{"formula": "NaMg₆AlGe₃O₁₃(OH)F", "sg": "P1̄", "xc": "HSE06", "theoretical lowest direct bandgap [eV]": 4.84}